Calculated properties

Task: estimate the GGA-PBEsol result for the SiHfO4(100) surface [P4/nbm] (5.0-Å-thick slab).
Answer: mean distance to the nearest neighbour 1.739 Å, distance between the film's outermost nuclei 4.190 Å and shortest distance between two atoms 1.665 Å

Q: What does GGA-PBEsol give for the Ti2VC3(001) surface [Immm] (13.5-Å-thick slab)?
A: The mean distance to the nearest neighbour is 2.066 Å, the distance between the film's outermost nuclei is 11.83 Å and the shortest distance between two atoms is 2.000 Å.